Simulation summary

compound & symmetry & method & calculated band-gap energy [eV] \\
\hline
tin sesquioxide & No. 148 & hybrid DFT (HSE06) & 3.27 \\
BeSiAsP & Cc & hybrid DFT (HSE06) & 1.71 \\